First-principles data

[r²SCAN+U] SrW2O6 in C2/m: phonon mean free path at 50% cumulative lattice thermal conductivity at 300 K (BTE, r2SCAN+U) = 22.3 nm, Γ_4ph/Γ_total of heat-carrying phonons at 300 K (r2SCAN+U, BTE) = 6.0 %
[r²SCAN+U] popovite (Cu5O2(AsO4)2): maximum magnetic moment on an individual atom = 0.71 μB, magnetic polarization J = 0.00 T, lowest energy among non-FM spin configurations, referenced to FM = -20 meV per magnetic atom
[r²SCAN, from the optical spectrum] Hf6CN2 in P-31m: free-carrier plasma frequency ωp = 2.61 eV
[r2SCAN] Sc7Al3(0 1 3) surface in Immm: E_surf = 1.44 J/m²
[r²SCAN+rVV10] Ba4Bi2O in I4mm: BTE-calculated LTC along the a axis at 300 K using r2SCAN = 1.61 W/m·K, r2SCAN lattice thermal conductivity κL in the b direction at 300 K from the phonon Boltzmann equation = 1.61 W/m·K, κph ∥ c (300 K, BTE, r2SCAN) = 0.79 W/m·K, Λ50 at 300 K (phonon BTE, r2SCAN) = 15.3 nm, average lattice thermal conductivity κL at 300 K without isotope scattering (Boltzmann transport equation, r2SCAN) = 1.33 W/m·K, proportion of heat-carrying phonon scattering due to four-phonon interactions in an r2SCAN BTE calculation at 300 K = 12.0 %
[r²SCAN+rVV10] Hf5Te4 in I4/m: volume per atom = 23.8 Å^3/atom
[HSE06] Ag2CdSiSe3S in Cm: computed Eg = 1.52 eV
[r2SCAN] ThNbSi3 in P63/mmc: shear modulus μ = 92 GPa, Young's modulus E = 227 GPa
[r²SCANh, of the electrons alone, at long wavelengths] La4Sb2O9 in P1: optical birefringence = 0.068, optical index n = 1.904
[HSE06, on the structure from r²SCAN+rVV10] BiScSe3 in Pnma: HSE06 electronic dielectric constant = 9.23
[r²SCAN+rVV10] AsSeS in C2/m: incompressibility = 30 GPa
[r2SCAN] SrAl2As2O7 in R32: ρ = 3.63 g/cc, decomposition energy (negative if stable) = 1 meV per atom, cohesive energy Ec = 5.41 eV/atom